Simulation summary

Mg- and Ta-codoped o-ZrO2 (Pca2₁), Mg at 3.12% and Ta at 6.25% of the cation sublattice, zero stress, single Zr29Ta2MgO64 SQS cell, homogeneous polarization switching with polar and spacer layers interchanged by r2SCAN (remark: not checked against measurements) → energy of the switched state relative to the initial state, with the dopant sites unchanged -1.5 meV per formula unit, spontaneous polarization Ps (half the switched charge along c) 51.1 μC/cm²
polar orthorhombic (Pca21) ZrO2 with La on 6.25% of the cation sites and Ta on 6.25% of the cation sites, (001) film at +2% biaxial strain, one quasi-random Zr28La2Ta2O64 cell, uniform polarization reversal with the polar and spacer layers swapping roles by r2SCAN (remark: not checked against measurements) → energy of the switched state relative to the initial state, with the dopant sites unchanged -3.5 meV per formula unit, spontaneous polarization Ps (half the switched charge along c) 38.2 μC/cm²
wurtzite-type AlN with strontium substituted on 12.5% and hafnium on 12.5% of the cation sites, 0 GPa, one Al36Sr6Hf6N48 quasirandom supercell, spatially uniform +P to −P switching through P6_3/mmc by r2SCAN (remark: not checked against measurements) → energy of the switched state relative to the initial state, with the dopant sites unchanged -13.9 meV per formula unit, spontaneous polarization Ps (half the switched charge along c) 118.0 μC/cm²
wurtzite-type AlN with calcium substituted on 16.7% and zirconium on 16.7% of the cation sites, -3% biaxially strained (0001) film, disorder represented by a single Al32Ca8Zr8N48 SQS, concerted polarization flip through the flat-layered hexagonal structure by LDA (remark: not checked against measurements) → energy of the switched state relative to the initial state, with the dopant sites unchanged -15.8 meV per formula unit, spontaneous polarization Ps (half the switched charge along c) 129.4 μC/cm²
polar Pca2₁ Hf0.5Zr0.5O2 with cation-site Sc and anion-site H fractions of 3.12% and 1.56% respectively, zero stress, single Zr16Hf15ScO63H SQS cell, homogeneous polarization switching with polar and spacer layers interchanged by r2SCAN (remark: not checked against measurements) → energy of the switched state relative to the initial state, with the dopant sites unchanged 9.2 meV per formula unit, spontaneous polarization Ps (half the switched charge along c) 51.1 μC/cm²
Sr- and W-codoped o-HfO2 (Pca2₁), Sr at 6.25% and W at 6.25% of the cation sublattice, zero stress, single Hf28Sr2W2O64 SQS cell, homogeneous polarization switching with polar and spacer layers interchanged by LDA (remark: not checked against measurements) → energy of the switched state relative to the initial state, with the dopant sites unchanged -5.9 meV per formula unit, spontaneous polarization Ps (half the switched charge along c) 55.7 μC/cm²
Hf0.5Zr0.5O2:Mg (Pca2₁, 3.12% cation-site substitution, 1.56% of O sites vacant for charge balance), ε = +1% (biaxial), (001) film, Zr16Hf15MgO63 SQS supercell, uniform P reversal along the tetragonal-mediated path by LDA (remark: not checked against measurements) → energy of the switched state relative to the initial state, with the dopant sites unchanged 9.1 meV per formula unit, spontaneous polarization Ps (half the switched charge along c) 49.6 μC/cm²
HfO2:Cr (Pca2₁, 12.5% cation-site substitution, 3.12% of O sites vacant for charge balance), zero stress, single Hf28Cr4O62 SQS cell, homogeneous polarization switching with polar and spacer layers interchanged by r²SCAN+rVV10 (remark: not checked against measurements) → energy of the switched state relative to the initial state, with the dopant sites unchanged 38.5 meV per formula unit, spontaneous polarization Ps (half the switched charge along c) 44.5 μC/cm²
polar orthorhombic (Pca21) ZrO2 with Mg on 6.25% of the cation sites and Nb on 12.5% of the cation sites, stress-free, one quasi-random Zr26Nb4Mg2O64 cell, uniform polarization reversal with the polar and spacer layers swapping roles by LDA (remark: not checked against measurements) → energy of the switched state relative to the initial state, with the dopant sites unchanged 1.0 meV per formula unit, spontaneous polarization Ps (half the switched charge along c) 56.0 μC/cm²
Y- and P-codoped o-HfO2 (Pca2₁), Y at 3.12% and P at 3.12% of the cation sublattice, zero stress, single Hf30YPO64 SQS cell, homogeneous polarization switching with polar and spacer layers interchanged by LDA (remark: not checked against measurements) → energy of the switched state relative to the initial state, with the dopant sites unchanged 4.7 meV per formula unit, spontaneous polarization Ps (half the switched charge along c) 46.9 μC/cm²
HfO2:Ce (Pca2₁, Ce on 6.25% of cation sites), ε = +3% (biaxial), (001) film, Hf30Ce2O64 SQS supercell, uniform P reversal along the tetragonal-mediated path by LDA (remark: not checked against measurements; the tetragonal structure is no minimum here, so the path may pass by others) → energy of the switched state relative to the initial state, with the dopant sites unchanged 3.1 meV per formula unit, spontaneous polarization Ps (half the switched charge along c) 44.5 μC/cm²
ZrO2:Ce (Pca2₁, Ce on 12.5% of cation sites), ε = +2% (biaxial), (001) film, Zr28Ce4O64 SQS supercell, uniform P reversal along the tetragonal-mediated path by r2SCAN (remark: not checked against measurements) → energy of the switched state relative to the initial state, with the dopant sites unchanged 2.4 meV per formula unit, spontaneous polarization Ps (half the switched charge along c) 37.3 μC/cm²
HfO2:La (Pca2₁, 6.25% cation-site substitution, 1.56% of O sites vacant for charge balance), (111) film, 0% biaxial strain, Hf30La2O63 SQS cell, homogeneous polarization switching with polar and spacer layers interchanged by r2SCAN (remark: not checked against measurements) → energy of the switched state relative to the initial state, with the dopant sites unchanged 28.2 meV per formula unit, spontaneous polarization Ps (half the switched charge along c) 44.9 μC/cm²